Relaxed structures from a DFT study of P on Si's site at the Si core of the Frank partial of vacancy type in SiC (P63mc)

They can include metastable forms and reference structures, such as a clean host or a free molecule. Learned potentials proposed many of the starting structures, and made any amorphous part.

The defect in the perfect supercell (C384PSi383, charge -1), relaxed in r2SCAN:
768
Lattice="15.992 -20.1532 0 15.992 20.1532 0 0 0 12.3107" pbc="T T T"
C 15.993 -18.329 -0.001
Si 17.786 -17.641 0.002
C 17.759 -15.753 0.006
Si 15.989 -15.116 0.006
C 10.661 -13.229 0
C 15.992 -13.232 0.001
C 21.323 -13.228 0.002
Si 14.215 -12.598 0
Si 19.546 -12.598 0.001
C 10.661 -8.19 -0.001
C 15.992 -8.191 0
C 21.323 -8.19 -0.001
Si 7.107 -7.559 0
Si 12.438 -7.559 0
Si 17.769 -7.559 0
Si 23.099 -7.559 0
C 7.104 -5.664 0.004
C 12.436 -5.665 0.003
C 17.767 -5.665 0.002
C 23.098 -5.664 0.003
Si 5.329 -5.041 0.003
Si 10.66 -5.041 0.003
Si 15.991 -5.041 0.002
Si 21.321 -5.041 0.002
Si 26.651 -5.042 0.002
C 5.329 -3.151 0.002
C 10.66 -3.152 0.001
C 15.992 -3.152 0
C 21.323 -3.152 -0.001
C 26.655 -3.152 -0.001
Si 3.557 -2.521 0
Si 8.885 -2.521 0.001
Si 14.215 -2.521 0
Si 19.546 -2.521 -0.001
C 5.332 1.887 0.001
C 10.661 1.886 0
C 15.992 1.886 -0.001
Si 7.111 2.519 0.001
Si 12.438 2.517 0
Si 17.769 2.517 -0.001
Si 28.425 2.52 -0.001
C 7.105 4.412 0.004
C 12.436 4.412 0.003
C 17.767 4.412 0.002
C 23.098 4.412 0.002
C 28.427 4.411 0.005
Si 5.33 5.038 0.004
Si 10.66 5.036 0.003
Si 15.99 5.035 0.002
Si 21.32 5.036 0.002
Si 26.649 5.037 0.003
C 10.661 6.925 0.001
C 15.992 6.925 0
C 21.322 6.925 0
Si 8.885 7.556 0.001
Si 14.215 7.555 0
Si 19.546 7.556 0
Si 24.876 7.556 -0.001
C 10.662 11.964 -0.001
C 15.992 11.963 -0.001
C 21.322 11.964 0
Si 12.438 12.593 0
Si 17.769 12.591 0
C 12.437 14.49 0.004
C 17.767 14.488 0.004
Si 15.99 15.098 0.004
C 15.992 16.992 0
C 15.104 -15.752 1.54
Si 13.323 -15.118 1.542
Si 18.655 -15.118 1.545
C 13.328 -13.231 1.539
C 18.656 -13.232 1.539
Si 11.549 -12.597 1.538
Si 16.881 -12.598 1.539
C 11.552 -10.704 1.536
C 16.882 -10.704 1.536
C 22.213 -10.703 1.536
Si 7.997 -10.078 1.536
Si 13.328 -10.079 1.536
Si 18.659 -10.079 1.536
C 7.996 -8.19 1.538
C 13.327 -8.191 1.538
C 18.657 -8.191 1.538
C 23.989 -8.19 1.538
Si 9.773 -7.559 1.539
Si 15.103 -7.559 1.539
Si 20.434 -7.559 1.539
Si 25.765 -7.559 1.539
C 9.77 -5.665 1.542
C 15.102 -5.665 1.541
C 20.433 -5.665 1.541
C 25.764 -5.664 1.542
Si 7.994 -5.041 1.542
Si 13.325 -5.041 1.541
Si 18.656 -5.041 1.541
Si 23.986 -5.041 1.541
C 7.995 -3.152 1.54
C 13.326 -3.152 1.54
C 18.657 -3.152 1.539
C 23.989 -3.152 1.538
C 2.661 -3.145 1.538
C 29.323 -3.145 1.536
Si 6.22 -2.521 1.54
Si 11.55 -2.521 1.539
Si 16.881 -2.521 1.538
Si 22.212 -2.521 1.537
Si 27.543 -2.522 1.535
C 0.861 -0.606 1.478
C 6.22 -0.626 1.535
C 11.551 -0.626 1.536
C 16.883 -0.626 1.536
C 22.216 -0.626 1.534
C 27.56 -0.626 1.524
Si 2.68 0.009 1.525
Si 7.999 -0.001 1.537
Si 13.328 -0.002 1.537
Si 18.659 -0.002 1.536
Si 23.991 -0.001 1.534
Si 29.325 0.01 1.547
C 2.667 1.887 1.54
C 7.996 1.887 1.54
C 13.327 1.886 1.539
C 18.658 1.886 1.537
C 23.989 1.887 1.536
C 29.319 1.888 1.537
Si 4.449 2.521 1.54
Si 9.774 2.518 1.54
Si 15.103 2.517 1.539
Si 20.434 2.517 1.537
Si 25.763 2.519 1.537
C 4.439 4.412 1.544
C 9.771 4.412 1.542
C 15.102 4.412 1.541
C 20.432 4.412 1.541
C 25.763 4.412 1.542
Si 7.995 5.037 1.543
Si 13.325 5.036 1.541
Si 18.655 5.036 1.541
Si 23.985 5.037 1.541
C 7.996 6.925 1.54
C 13.326 6.925 1.54
C 18.657 6.925 1.539
C 23.988 6.925 1.539
Si 6.22 7.557 1.54
Si 11.55 7.556 1.539
Si 16.88 7.555 1.539
Si 22.21 7.556 1.538
C 11.552 9.45 1.536
C 16.882 9.45 1.536
C 22.213 9.451 1.536
Si 7.998 10.075 1.536
Si 13.328 10.073 1.536
Si 18.659 10.073 1.536
C 13.327 11.963 1.538
C 18.657 11.963 1.539
Si 15.103 12.591 1.54
Si 20.433 12.594 1.539
C 15.101 14.488 1.543
C 20.43 14.491 1.543
Si 13.325 15.111 1.541
Si 18.654 15.111 1.543
Si 16.877 17.617 1.53
Si 15.095 -17.64 1.554
C 15.994 -18.266 3.078
Si 17.772 -17.633 3.082
C 17.766 -15.743 3.084
Si 15.991 -15.118 3.083
C 10.661 -13.228 3.078
C 15.991 -13.231 3.077
C 21.322 -13.228 3.079
Si 14.215 -12.598 3.078
Si 19.546 -12.598 3.078
C 8.886 -10.703 3.074
C 14.217 -10.704 3.074
C 19.547 -10.704 3.074
Si 10.663 -10.079 3.075
Si 15.993 -10.079 3.075
Si 21.324 -10.079 3.075
C 10.661 -8.19 3.077
C 15.992 -8.191 3.077
C 21.323 -8.19 3.077
Si 7.107 -7.559 3.078
Si 12.438 -7.559 3.078
Si 17.769 -7.559 3.078
Si 23.099 -7.559 3.078
C 7.104 -5.664 3.081
C 12.436 -5.665 3.08
C 17.767 -5.665 3.08
C 23.099 -5.664 3.08
Si 5.329 -5.041 3.082
Si 10.659 -5.041 3.08
Si 15.991 -5.041 3.08
Si 21.321 -5.041 3.079
Si 26.652 -5.041 3.079
C 5.328 -3.151 3.078
C 10.66 -3.152 3.079
C 15.992 -3.152 3.078
C 21.323 -3.152 3.077
C 26.656 -3.15 3.075
Si 3.553 -2.522 3.079
Si 8.884 -2.521 3.078
Si 14.215 -2.521 3.078
Si 19.546 -2.521 3.077
Si 24.878 -2.521 3.075
C 3.542 -0.627 3.066
C 8.885 -0.626 3.075
C 14.216 -0.626 3.075
C 19.549 -0.626 3.074
C 24.885 -0.626 3.069
C 30.211 -0.625 3.072
Si 5.33 0 3.071
Si 10.663 -0.002 3.076
Si 15.994 -0.002 3.075
Si 21.325 -0.002 3.074
Si 26.66 0 3.071
Si 31.973 0.01 3.078
C 5.33 1.887 3.078
C 10.661 1.886 3.078
C 15.992 1.886 3.077
C 21.323 1.886 3.075
C 26.655 1.887 3.074
Si 7.109 2.518 3.079
Si 12.438 2.517 3.078
Si 17.769 2.517 3.077
Si 23.099 2.518 3.076
Si 28.427 2.521 3.081
C 7.105 4.412 3.082
C 12.436 4.412 3.081
C 17.767 4.412 3.08
C 23.098 4.412 3.08
C 28.428 4.412 3.082
Si 5.329 5.038 3.083
Si 10.66 5.036 3.081
Si 15.99 5.036 3.08
Si 21.321 5.036 3.079
Si 26.65 5.038 3.081
C 10.661 6.925 3.079
C 15.992 6.925 3.078
C 21.322 6.925 3.078
Si 8.885 7.556 3.078
Si 14.215 7.555 3.078
Si 19.546 7.555 3.077
Si 24.876 7.557 3.077
C 8.886 9.451 3.075
C 14.217 9.451 3.075
C 19.547 9.45 3.075
Si 10.663 10.075 3.075
Si 15.994 10.073 3.075
Si 21.324 10.074 3.075
C 10.662 11.964 3.077
C 15.992 11.963 3.077
C 21.322 11.964 3.077
Si 12.438 12.594 3.077
Si 17.769 12.593 3.078
C 12.437 14.491 3.08
C 17.766 14.49 3.082
Si 15.991 15.111 3.081
C 15.993 17.008 3.074
Si 14.215 17.632 3.079
Si 15.101 -17.632 4.621
C 15.101 -15.741 4.622
Si 13.324 -15.114 4.621
Si 18.657 -15.115 4.622
C 13.326 -13.228 4.617
C 18.657 -13.229 4.617
Si 11.549 -12.596 4.616
Si 16.881 -12.597 4.617
C 11.551 -10.703 4.613
C 16.882 -10.704 4.613
C 22.213 -10.703 4.614
Si 7.997 -10.078 4.614
Si 13.328 -10.078 4.614
Si 18.659 -10.079 4.614
C 7.996 -8.19 4.616
C 13.327 -8.19 4.616
C 18.658 -8.191 4.616
C 23.989 -8.19 4.616
Si 9.772 -7.559 4.617
Si 15.103 -7.559 4.617
Si 20.434 -7.559 4.616
Si 25.765 -7.559 4.616
C 9.77 -5.664 4.62
C 15.102 -5.665 4.619
C 20.433 -5.665 4.619
C 25.764 -5.664 4.619
Si 7.994 -5.041 4.62
Si 13.325 -5.041 4.619
Si 18.656 -5.041 4.619
Si 23.987 -5.04 4.618
C 2.665 -3.152 4.617
C 7.994 -3.151 4.618
C 13.326 -3.152 4.617
C 18.658 -3.152 4.616
C 23.99 -3.151 4.615
C 29.32 -3.151 4.615
Si 6.218 -2.521 4.617
Si 11.549 -2.521 4.617
Si 16.881 -2.521 4.616
Si 22.212 -2.521 4.615
Si 27.542 -2.521 4.615
C 0.892 -0.626 4.599
C 6.215 -0.626 4.611
C 11.55 -0.626 4.614
C 16.883 -0.626 4.614
C 22.216 -0.626 4.611
C 27.547 -0.626 4.61
Si 2.668 0.002 4.612
Si 7.996 -0.001 4.613
Si 13.328 -0.002 4.614
Si 18.66 -0.002 4.613
Si 23.992 -0.001 4.611
Si 29.318 0.001 4.615
C 2.666 1.887 4.617
C 7.995 1.886 4.617
C 13.327 1.886 4.616
C 18.658 1.886 4.615
C 23.989 1.886 4.613
C 29.319 1.888 4.615
Si 4.444 2.52 4.619
Si 9.773 2.517 4.617
Si 15.103 2.517 4.616
Si 20.434 2.517 4.615
Si 25.764 2.518 4.615
C 4.44 4.412 4.622
C 9.77 4.412 4.62
C 15.102 4.412 4.619
C 20.433 4.412 4.619
C 25.763 4.412 4.62
Si 7.995 5.037 4.62
Si 13.325 5.036 4.619
Si 18.656 5.036 4.618
Si 23.986 5.037 4.619
C 7.996 6.925 4.618
C 13.326 6.925 4.617
C 18.657 6.925 4.617
C 23.988 6.925 4.616
Si 6.22 7.557 4.617
Si 11.55 7.556 4.617
Si 16.88 7.555 4.616
Si 22.211 7.556 4.616
C 11.552 9.451 4.614
C 16.882 9.45 4.614
C 22.212 9.451 4.613
Si 7.998 10.075 4.614
Si 13.328 10.075 4.614
Si 18.659 10.074 4.614
C 13.327 11.965 4.616
C 18.657 11.964 4.616
Si 15.104 12.594 4.617
Si 20.434 12.593 4.617
C 15.102 14.491 4.62
C 20.432 14.489 4.62
Si 13.325 15.112 4.619
Si 18.657 15.111 4.621
Si 16.883 17.631 4.615
C 24.881 -0.626 6.15
C 30.212 -0.626 6.148
Si 0 0.001 6.149
Si 26.655 0 6.15
C 15.994 -18.267 6.154
Si 17.77 -17.633 6.156
C 17.766 -15.741 6.161
Si 15.99 -15.115 6.16
C 10.661 -13.228 6.155
C 15.991 -13.228 6.156
C 21.322 -13.228 6.157
Si 14.214 -12.596 6.155
Si 19.546 -12.597 6.156
C 8.886 -10.702 6.152
C 14.217 -10.703 6.152
C 19.547 -10.703 6.152
Si 10.662 -10.078 6.153
Si 15.993 -10.079 6.153
Si 21.324 -10.078 6.153
C 10.661 -8.19 6.155
C 15.992 -8.191 6.155
C 21.323 -8.19 6.155
Si 7.107 -7.559 6.156
Si 12.438 -7.559 6.155
Si 17.769 -7.559 6.155
Si 23.1 -7.559 6.155
C 7.105 -5.664 6.159
C 12.436 -5.665 6.158
C 17.767 -5.665 6.158
C 23.099 -5.664 6.158
Si 5.329 -5.041 6.159
Si 10.659 -5.04 6.158
Si 15.991 -5.041 6.157
Si 21.322 -5.04 6.157
Si 26.652 -5.041 6.157
C 5.329 -3.152 6.157
C 10.66 -3.152 6.156
C 15.992 -3.152 6.155
C 21.324 -3.152 6.155
C 26.655 -3.151 6.154
Si 3.555 -2.521 6.155
Si 8.883 -2.521 6.156
Si 14.215 -2.521 6.155
Si 19.547 -2.521 6.154
Si 24.877 -2.521 6.154
C 3.552 -0.626 6.15
C 8.882 -0.626 6.152
C 14.217 -0.626 6.153
C 19.549 -0.626 6.152
Si 5.331 -0.001 6.152
Si 10.661 -0.002 6.153
Si 15.994 -0.002 6.153
Si 21.326 -0.002 6.151
C 5.33 1.887 6.156
C 10.661 1.886 6.156
C 15.992 1.886 6.154
C 21.324 1.886 6.153
C 26.654 1.887 6.152
Si 7.108 2.518 6.156
Si 12.438 2.517 6.156
Si 17.769 2.517 6.154
Si 23.099 2.517 6.154
Si 28.427 2.52 6.154
C 7.105 4.412 6.16
C 12.436 4.412 6.158
C 17.767 4.412 6.157
C 23.098 4.412 6.158
C 28.428 4.413 6.16
Si 5.33 5.038 6.16
Si 10.66 5.036 6.158
Si 15.99 5.036 6.157
Si 21.321 5.036 6.157
Si 26.65 5.037 6.158
C 10.661 6.925 6.156
C 15.992 6.925 6.156
C 21.322 6.925 6.155
Si 8.885 7.556 6.156
Si 14.215 7.556 6.155
Si 19.546 7.556 6.155
Si 24.876 7.556 6.155
C 8.886 9.451 6.153
C 14.217 9.451 6.152
C 19.547 9.45 6.152
Si 10.663 10.075 6.153
Si 15.993 10.074 6.153
Si 21.324 10.074 6.153
C 10.662 11.964 6.154
C 15.992 11.964 6.155
C 21.323 11.963 6.155
Si 12.438 12.594 6.155
Si 17.769 12.593 6.156
C 12.437 14.49 6.159
C 17.767 14.489 6.159
Si 15.991 15.112 6.159
C 15.993 17.004 6.155
Si 14.216 17.632 6.154
Si 15.1 -17.632 7.69
C 15.101 -15.741 7.7
Si 13.324 -15.115 7.698
Si 18.657 -15.115 7.698
C 13.326 -13.228 7.695
C 18.657 -13.229 7.696
Si 11.549 -12.596 7.694
Si 16.881 -12.597 7.695
C 11.551 -10.703 7.691
C 16.882 -10.704 7.691
C 22.213 -10.703 7.691
Si 7.997 -10.078 7.691
Si 13.328 -10.078 7.691
Si 18.659 -10.079 7.692
C 7.996 -8.19 7.694
C 13.327 -8.19 7.694
C 18.658 -8.191 7.694
C 23.989 -8.189 7.693
Si 9.772 -7.559 7.694
Si 15.103 -7.559 7.694
Si 20.434 -7.559 7.694
Si 25.765 -7.559 7.694
C 9.77 -5.664 7.697
C 15.102 -5.665 7.697
C 20.433 -5.665 7.696
C 25.764 -5.664 7.697
Si 7.994 -5.041 7.697
Si 13.325 -5.041 7.697
Si 18.656 -5.041 7.696
Si 23.987 -5.04 7.696
C 2.664 -3.152 7.695
C 7.994 -3.151 7.696
C 13.326 -3.152 7.695
C 18.658 -3.152 7.694
C 23.99 -3.151 7.694
C 29.32 -3.15 7.694
Si 6.218 -2.521 7.695
Si 11.549 -2.521 7.695
Si 16.881 -2.521 7.694
Si 22.212 -2.521 7.693
Si 27.542 -2.52 7.692
C 0.892 -0.627 7.697
C 6.215 -0.626 7.692
C 11.55 -0.626 7.691
C 16.883 -0.626 7.691
C 22.216 -0.626 7.691
C 27.546 -0.626 7.688
Si 2.667 0.001 7.689
Si 7.995 -0.002 7.692
Si 13.328 -0.002 7.692
Si 18.66 -0.002 7.691
Si 23.992 -0.001 7.69
Si 29.318 0.001 7.683
C 2.666 1.887 7.694
C 7.995 1.886 7.695
C 13.327 1.886 7.694
C 18.658 1.886 7.692
C 23.989 1.886 7.692
C 29.319 1.887 7.691
Si 4.444 2.519 7.695
Si 9.773 2.517 7.695
Si 15.103 2.517 7.694
Si 20.434 2.517 7.693
Si 25.763 2.518 7.692
C 4.44 4.412 7.699
C 9.77 4.412 7.698
C 15.102 4.412 7.697
C 20.433 4.412 7.696
C 25.763 4.412 7.698
Si 7.995 5.037 7.698
Si 13.325 5.036 7.697
Si 18.656 5.036 7.696
Si 23.986 5.037 7.696
C 7.996 6.925 7.695
C 13.326 6.925 7.695
C 18.657 6.925 7.694
C 23.988 6.925 7.694
Si 6.22 7.557 7.695
Si 11.55 7.556 7.694
Si 16.88 7.555 7.694
Si 22.211 7.556 7.694
C 11.552 9.451 7.691
C 16.882 9.45 7.691
C 22.213 9.451 7.691
Si 7.998 10.075 7.692
Si 13.328 10.075 7.692
Si 18.659 10.074 7.691
C 13.327 11.965 7.694
C 18.657 11.964 7.694
Si 15.104 12.594 7.694
Si 20.434 12.593 7.694
C 15.102 14.491 7.699
C 20.432 14.489 7.698
Si 13.325 15.112 7.697
Si 18.656 15.111 7.697
Si 16.883 17.631 7.693
C 15.993 -18.266 9.231
Si 17.771 -17.633 9.23
C 17.766 -15.743 9.238
Si 15.991 -15.118 9.237
C 10.661 -13.228 9.233
C 15.991 -13.232 9.236
C 21.322 -13.228 9.235
Si 14.215 -12.598 9.233
Si 19.546 -12.598 9.234
C 8.886 -10.703 9.23
C 14.217 -10.704 9.23
C 19.547 -10.704 9.231
Si 10.663 -10.079 9.23
Si 15.993 -10.079 9.23
Si 21.324 -10.079 9.231
C 10.661 -8.19 9.233
C 15.992 -8.191 9.233
C 21.323 -8.19 9.232
Si 7.107 -7.559 9.233
Si 12.438 -7.559 9.233
Si 17.769 -7.559 9.233
Si 23.099 -7.559 9.233
C 7.104 -5.664 9.237
C 12.436 -5.665 9.236
C 17.767 -5.665 9.235
C 23.099 -5.664 9.236
Si 5.329 -5.041 9.236
Si 10.659 -5.041 9.236
Si 15.991 -5.041 9.235
Si 21.321 -5.041 9.235
Si 26.651 -5.04 9.236
C 5.328 -3.151 9.235
C 10.66 -3.152 9.234
C 15.992 -3.152 9.233
C 21.323 -3.152 9.232
C 26.656 -3.15 9.233
Si 3.553 -2.523 9.232
Si 8.884 -2.521 9.233
Si 14.215 -2.521 9.233
Si 19.546 -2.521 9.232
Si 24.877 -2.521 9.232
C 3.542 -0.627 9.234
C 8.885 -0.626 9.23
C 14.216 -0.626 9.23
C 19.549 -0.626 9.229
C 24.885 -0.626 9.23
C 30.211 -0.625 9.224
Si 5.33 -0.001 9.232
Si 10.663 -0.002 9.231
Si 15.994 -0.002 9.23
Si 21.325 -0.002 9.229
Si 26.66 0 9.228
Si 31.973 0.009 9.221
C 5.33 1.886 9.234
C 10.661 1.886 9.233
C 15.992 1.886 9.232
C 21.323 1.886 9.231
C 26.655 1.887 9.231
Si 7.109 2.518 9.234
Si 12.438 2.517 9.233
Si 17.769 2.517 9.232
Si 23.099 2.518 9.231
Si 28.426 2.521 9.227
C 7.104 4.412 9.238
C 12.436 4.412 9.236
C 17.767 4.412 9.235
C 23.098 4.412 9.235
C 28.428 4.412 9.238
Si 5.329 5.038 9.237
Si 10.66 5.036 9.236
Si 15.99 5.036 9.235
Si 21.321 5.036 9.235
Si 26.65 5.038 9.236
C 10.661 6.925 9.234
C 15.992 6.925 9.233
C 21.322 6.925 9.233
Si 8.885 7.556 9.233
Si 14.215 7.555 9.233
Si 19.546 7.555 9.232
Si 24.876 7.556 9.232
C 8.886 9.451 9.23
C 14.217 9.451 9.23
C 19.547 9.45 9.23
Si 10.663 10.075 9.23
Si 15.993 10.073 9.23
Si 21.324 10.074 9.23
C 10.662 11.964 9.232
C 15.992 11.963 9.232
C 21.322 11.964 9.233
Si 12.438 12.594 9.233
Si 17.769 12.593 9.233
C 12.438 14.491 9.238
C 17.766 14.49 9.237
Si 15.991 15.111 9.237
C 15.992 17.008 9.236
Si 14.214 17.632 9.229
Si 15.094 -17.641 10.757
C 15.104 -15.754 10.784
Si 13.323 -15.118 10.777
Si 18.655 -15.118 10.775
C 13.328 -13.232 10.773
C 18.656 -13.232 10.774
Si 11.55 -12.598 10.771
Si 16.881 -12.597 10.772
C 11.552 -10.704 10.769
C 16.882 -10.704 10.769
C 22.213 -10.703 10.769
Si 7.997 -10.079 10.769
Si 13.328 -10.079 10.769
Si 18.659 -10.079 10.769
C 7.996 -8.19 10.772
C 13.327 -8.191 10.771
C 18.657 -8.191 10.771
C 23.989 -8.19 10.771
Si 9.773 -7.559 10.772
Si 15.103 -7.559 10.772
Si 20.434 -7.559 10.772
Si 25.765 -7.559 10.771
C 9.77 -5.665 10.775
C 15.102 -5.665 10.774
C 20.433 -5.665 10.774
C 25.764 -5.664 10.775
Si 7.994 -5.041 10.775
Si 13.325 -5.041 10.774
Si 18.656 -5.041 10.774
Si 23.986 -5.041 10.774
C 7.995 -3.152 10.773
C 13.326 -3.152 10.773
C 18.658 -3.152 10.772
C 23.989 -3.151 10.771
C 2.661 -3.146 10.774
C 29.323 -3.145 10.774
Si 6.22 -2.521 10.772
Si 11.55 -2.521 10.772
Si 16.881 -2.521 10.771
Si 22.212 -2.521 10.771
Si 27.542 -2.522 10.772
C 0.861 -0.607 10.817
C 6.22 -0.626 10.768
C 11.551 -0.626 10.769
C 16.883 -0.626 10.769
C 22.215 -0.626 10.768
C 27.559 -0.626 10.773
Si 2.679 0.009 10.777
Si 7.999 -0.001 10.769
Si 13.328 -0.002 10.77
Si 18.659 -0.002 10.769
Si 23.991 -0.001 10.768
Si 29.324 0.01 10.751
C 2.666 1.887 10.771
C 7.996 1.886 10.772
C 13.327 1.886 10.771
C 18.658 1.886 10.77
C 23.989 1.887 10.769
C 29.318 1.887 10.769
Si 4.449 2.521 10.773
Si 9.774 2.518 10.773
Si 15.103 2.517 10.771
Si 20.434 2.517 10.771
Si 25.763 2.519 10.77
C 4.439 4.412 10.778
C 9.771 4.412 10.775
C 15.102 4.412 10.774
C 20.433 4.412 10.774
C 25.763 4.412 10.775
Si 7.995 5.037 10.775
Si 13.325 5.036 10.774
Si 18.656 5.036 10.774
Si 23.985 5.037 10.774
C 7.996 6.925 10.773
C 13.326 6.925 10.772
C 18.657 6.925 10.772
C 23.988 6.925 10.772
Si 6.22 7.557 10.773
Si 11.55 7.556 10.772
Si 16.88 7.555 10.771
Si 22.21 7.556 10.771
C 11.552 9.45 10.769
C 16.882 9.45 10.769
C 22.212 9.451 10.769
Si 7.998 10.075 10.769
Si 13.328 10.074 10.769
Si 18.659 10.073 10.769
C 13.327 11.964 10.771
C 18.657 11.963 10.771
Si 15.103 12.591 10.771
Si 20.434 12.594 10.772
C 15.101 14.488 10.775
C 20.43 14.491 10.776
Si 13.325 15.111 10.776
Si 18.655 15.11 10.775
Si 16.877 17.617 10.778
C 8.886 -10.703 12.307
C 14.217 -10.704 12.307
C 19.547 -10.704 12.308
Si 10.663 -10.079 12.308
Si 15.993 -10.079 12.308
Si 21.324 -10.079 12.308
Si 24.876 -2.521 12.309
C 3.558 -0.625 12.305
C 8.885 -0.626 12.308
C 14.216 -0.626 12.308
C 19.549 -0.626 12.307
C 24.884 -0.626 12.305
C 30.274 -0.605 12.303
P 0.003 0.001 12.304
Si 5.34 0.001 12.307
Si 10.663 -0.002 12.308
Si 15.993 -0.002 12.308
Si 21.325 -0.002 12.307
Si 26.657 0.001 12.305
C 21.323 1.886 12.308
C 26.654 1.887 12.308
Si 23.099 2.518 12.309
C 8.886 9.451 12.308
C 14.217 9.45 12.308
C 19.547 9.45 12.307
Si 10.663 10.074 12.308
Si 15.993 10.073 12.308
Si 21.324 10.075 12.308
Si 14.225 17.617 12.309
